Simulation summary

Q: What does PBEsol+U give for GaVO4 (space group Cmcm)?
A: The bulk modulus B is 103 GPa.

Q: What does GGA-PBEsol give for In3P2As (space group Pmm2)?
A: The bulk modulus B is 63 GPa.

Q: What does GGA-PBEsol give for Ti₂WPd₃Ge₃ (space group Amm2, no. 38)?
A: The bulk modulus B is 187 GPa.

Q: What does GGA-PBEsol give for Sc₂InYN₄ (space group C2/m, no. 12)?
A: The bulk modulus B is 190 GPa.